[RPBE on rescaled r2SCAN geometries] TaP (tantalum phosphide) in I4₁md, freestanding (112) thin film (t = 0.65 nm), 6 atomic planes, top and bottom surfaces differ, upper one terminated by Ta (remark: not checked against measurements): energy per atom relative to the bulk crystal at 0 K = 0.629 eV per atom, energy relative to bulk, normalised to the nominal surface area (T = 0 K) = 2.06 J/m²
[DFT (r2SCAN)] β-silicon nitride in P6₃/m, H–O defect pair (Hᵢ–Oᵢ), spin-polarized, total moment 1 μB at charge state 0 and 0 μB at charge state -1, not the lowest-energy structure but a metastable one at charge state -1 (remark: one charge is never the lowest (negative U); from an extrapolated curve; such values missed their lab check): Franck–Condon energy E_FC in final charge state 0, from the ground-state geometry of initial charge state -1 = 1.05 eV, Huang–Rhys S of the final charge state 0 after a vertical transition at the geometry of charge state -1 = 22
[DFT (r2SCAN)] Al₃Zr (zirconium trialuminide) in I4/mmm, W-for-Al substitution (WAl), Al(4d) site in the D0_23 phase: relaxation volume in a 200-site supercell = 0.8 Å^3, nearest defect atom–Al distance = 2.81 Å, Bader charge of the W defect atom = -2.01 e
[r2SCAN+rVV10//rev-vdW-DF2] the reaction Hf(CH3)2* → Hf(CH2)(CH3)* + H* on Hf/N-terminated HfN(100) (remark: the same calculation in rev-vdW-DF2 missed its lab check; the program warned about an electronic state; the barrier may be too low, as DFT didn't follow the whole path): intrinsic activation energy of the surface step, from the adsorbed reactant = 0.72 eV
[hybrid DFT (HSE06)] interstitial H atom close to the interface between SiO₂ and Si(001) (model no. 3), 8.3 Å into the Si from interface 1, bonded to 2 Si at charge +1, bonded to 1 Si at charge -1 (remark: one site in one model; a metastable level; this method missed its lab check): defect level (0/-1) above E_V of a-SiO₂ = 4.06 eV, (0/-1) charge transition level below the CBM of amorphous SiO₂ = 3.41 eV
[LAK ΔSCF on r2SCAN geometries] amorphous InGaZnO₄ quenched at 3 K/ps, Ga atom (with a share of the trapped electrons; neighbours O at 1.86, 1.89 and 2.14 Å; nearest metal Zn at 2.49 Å; 1.63 Å from the defect) at an O vacancy (charge 0; the missing O was bonded to 1 In, 1 Ga and 2 Zn; nearest metals Ga at 1.6 Å, Zn at 1.9 Å, Zn at 2.5 Å, In at 2.5 Å and Ga at 3.5 Å) (remark: not checked against measurements; a learned potential made the glass): core-electron binding energy shift ΔCEBE of Ga 2p from the Ga mean in the defect-free film = -0.93 eV
[scalar-relativistic r2SCAN] an isolated pair of neutral K and Br atoms, lowest electronic state found, relative to the separate atoms (remark: not checked against measurements): pair potential V(r) at r = 0.5 Å = 1246.6 eV, pair potential V(r) at r = 0.6 Å = 703.3 eV, pair potential V(r) at r = 0.7 Å = 435.6 eV, pair potential V(r) at r = 0.8 Å = 285.3 eV, pair potential V(r) at r = 0.9 Å = 190.9 eV, pair potential V(r) at r = 1 Å = 128.0 eV
[r2SCAN+rVV10] perovskite BaZrO3 with 6 Ca for Ba in 8 formula units, one quasi-random cell, stress-free (remark: not checked against measurements; the perovskite cell's tilts and polarity may come from its cation order): E − 0.25 E(perovskite BaZrO₃) − 0.75 E(perovskite CaZrO₃) = 140.6 meV per formula unit